Computed values

- Bi3Se3O in P6_3/m, (0001)-oriented surface, 6.0 Å film: r2SCAN mean distance to the nearest neighbour 2.470 Å, distance between the film's outermost nuclei 2.961 Å, shortest distance between two atoms 2.214 Å
- NiPdHf in I4mm, (100)-oriented surface, 8.2 Å film: r2SCAN mean distance to the nearest neighbour 2.595 Å, distance between the film's outermost nuclei 6.468 Å, shortest distance between two atoms 2.501 Å
- SnPd2Hf, (110) slab, about 9 Å thick, with Zr for the outermost Hf: PBEsol mean distance to the nearest neighbour 2.755 Å, height between the outermost atoms 7.241 Å, distance from a replaced site to the nearest atom of the rest of the film 2.764 Å
- CaOBr in C2/m, 2D slab, 3 layers: HSE06+D3 mean distance to the nearest neighbour 2.246 Å, height between the outermost atoms 24.71 Å, mean spacing of the layers 9.311 Å
- Al3NiTi2 in P6_3/mmc, (10-10)-oriented surface, 13.2 Å film: PBEsol mean distance to the nearest neighbour 2.565 Å, distance between the film's outermost nuclei 12.04 Å, shortest distance between two atoms 2.431 Å
- SnIn5Ag2 in Cm, (010)-oriented surface, 6.4 Å film: PBEsol mean distance to the nearest neighbour 2.858 Å, distance between the film's outermost nuclei 6.487 Å, shortest distance between two atoms 2.754 Å
- AlBiO3 in Pnma, (100)-oriented surface, 5.4 Å film: r2SCAN mean distance to the nearest neighbour 1.877 Å, distance between the film's outermost nuclei 4.568 Å, shortest distance between two atoms 1.765 Å
- ZnNiPdSr in R3m, (11-20)-oriented surface, 6.4 Å film: r2SCAN mean distance to the nearest neighbour 2.560 Å, distance between the film's outermost nuclei 4.474 Å, shortest distance between two atoms 2.395 Å
- Al2Ni in Immm, (100)-oriented surface, 4.7 Å film: PBEsol mean distance to the nearest neighbour 2.529 Å, distance between the film's outermost nuclei 3.147 Å, shortest distance between two atoms 2.435 Å
- MnP-type IrSi in Pnma, (110) surface, 8.4 Å film: r2SCAN mean distance to the nearest neighbour 2.355 Å, distance between the film's outermost nuclei 7.626 Å, shortest distance between two atoms 2.311 Å
- Al3Cu2NiZr3 in P-62m, (10-10)-oriented surface, 22.5 Å film: r2SCAN mean distance to the nearest neighbour 2.545 Å, distance between the film's outermost nuclei 21.16 Å, shortest distance between two atoms 2.466 Å
- In3Ti3Sc in P6_3/m, (0001)-oriented surface, 11.7 Å film: r2SCAN mean distance to the nearest neighbour 2.846 Å, distance between the film's outermost nuclei 9.759 Å, shortest distance between two atoms 2.769 Å
- NbGe, (001) film, about 10 Å thick, with Mn for the outermost Nb: PBEsol mean distance to the nearest neighbour 2.593 Å, height between the outermost atoms 8.200 Å, distance from a replaced site to the nearest atom of the rest of the film 2.496 Å
- PbIn2F4 in I4/mmm, 2D slab, 4 layers: r2SCAN+rVV10 mean distance to the nearest neighbour 2.459 Å, height between the outermost atoms 29.60 Å, mean spacing of the layers 7.923 Å
- In3CuRh2La3 in P-62m, (10-10)-oriented surface, 6.5 Å film: r2SCAN mean distance to the nearest neighbour 2.803 Å, distance between the film's outermost nuclei 5.283 Å, shortest distance between two atoms 2.697 Å
- In3As2Sb in Cmc2_1, (010)-oriented surface, 11.4 Å film: r2SCAN mean distance to the nearest neighbour 2.645 Å, distance between the film's outermost nuclei 9.459 Å, shortest distance between two atoms 2.539 Å